Calculated properties

Compound	Space group	Case	Method	Remark	Result
tetragonal lead mercury telluride Pb3HgTe4	P4/mmm	at p = 4 GPa	SCAN	doubtful	refractive index at 589 nm 4.154; extinction coefficient at 589 nm 4.611
Zn2SbTi3O8	R-3m	-	optPBE-vdW	-	formation energy -2.30 eV/atom
NaLaTi2O6	P4/mmm	-1% biaxial strain in the (100) plane	r2SCAN	doubtful	hole mass (harmonic mean over directions) 1.222 m_e
tetragonal BaIn4GeSi2	P4/mmm	-	SevenNet-0 (machine-learned potential)	-	volume 26.8 Å³/atom